First-principles data

Q: What does G0W0 from r2SCAN + r2SCAN relaxation energies give for Gd on Si's site in GeSi3 (space group P-4m2) (an ordered alloy, on the 2g site with 2 Si + 2 Ge neighbours at a mean 2.38 Å) (remark: not converged with the cell's size; not checked against measurements; 4f levels left out)?
A: The E(1+/0) - E$_{VBM}$ is 0.27 eV and the acceptor ionization energy (0/1-) is 0.57 eV.

Task: estimate the HSE06 hybrid DFT result for B on Si's site next to a vacancy of Si in diamond cubic Si (space group Fd-3m) (charge -1, spin 1, about C3v symmetry, nucleus: Si with 4 Si at 2.36 to 2.37 Å, 2.37 Å from the atom with the most spin, mean of 6 alike).
Answer: N↑ − N↓ in the atom's Voronoi cell 0.047 electrons, s contribution to the site's PAW-sphere spin magnetisation 0.003 electrons, site-projected net spin of p character (PAW sphere) 0.011 electrons and d-orbital spin population in the atom's PAW sphere 0.003 electrons

Task: estimate the harmonic transition-state theory on r2SCAN+rVV10//rev-vdW-DF2 result for the reaction HCN* → CH* + N* on Ru(0001) precovered with 9.8 CH per nm² (1.02 nm² cell) (remark: the same calculation in rev-vdW-DF2 missed its lab check on clean surfaces' barriers).
Answer: log10(k$_{f}$/s⁻¹) at 200 °C 4.3, log10(k$_{f}$/s⁻¹) at 300 °C 5.8, log10(k$_{f}$/s⁻¹) at 400 °C 6.9 and common logarithm of the rate constant of the back reaction in s⁻¹ per site, at 300 °C and unit coverages -0.1

Task: estimate the r2SCAN+rVV10//rev-vdW-DF2 result for the reaction H2* + Cl* → HCl* + H* on Mo(110) precovered with 8.9 Cl per nm² (1.12 nm² cell) (remark: the same calculation in rev-vdW-DF2 missed its lab check on clean surfaces' barriers; the barrier may be too high, as the path starts above the reactants' lowest state; the layer rearranges into a higher form than its reference, and a lower one may exist).
Answer: energy barrier measured from the isolated adsorbed reactants 1.18 eV